First-principles data

At the MACE-MPA-0 (machine-learned potential) level, Al₂Mo₃Nb₃ (space group Immm, no. 71) (remark: without LO-TO splitting) shows a maximum zone-center phonon frequency (no LO-TO splitting) of 300 cm-1.
According to PBEsol, RuInF6 (space group R-3m) (remark: not the ground state; without LO-TO splitting) has a maximum zone-center phonon frequency (no LO-TO splitting) of 607 cm-1.